| compound | symmetry | system | method | result |
|---|---|---|---|---|
| Y5Pt2Bi | #140 | (001) facet | r2SCAN meta-GGA | surface energy 0.78 J/m² |
| BaPbTi2O6 | #38 | (010) facet | the study of adsorption in HSE06 (starting from r2SCAN's structures) | adsorption energy of H by HSE06 0.32 eV |